Simulation summary

ωB97M-V//r²SCAN+rVV10 predicts that the etch reaction GaF3(s) + 2 CH3SH(g) → GaF(SCH3)2(g) + 2 HF(g) of bulk GaF3 (space group R-3c) (remark: only r2SCAN+rVV10 has a lab check's verdict) has an overall reaction energy per atom removed of 2.37 eV.
RPBE//r²SCAN+rVV10 gives the reaction Zr* + 4 F* + CH3CN(g) → Zr vacancy + ZrF4(CH3CN)(g) at a top Zr atom (originally bonded to 6 F; already out on the surface, 6.4 Å from its lattice site) on surface-fluorinated monoclinic ZrO2(-111) (F coverage: 18.0 atoms/nm²) (in a rebuilt form of the surface, 1.33 nm² cell) (remark: not checked against measurements; the surface has many rebuilt forms, and lower ones may exist; the surface is metastable, as it has a lower form) an overall reaction energy per atom removed of 0.43 eV.